compound, space group, theory, surface energy [J/m²]
(001)-oriented GeZnZr surface, No. 62, r2SCAN, 1.45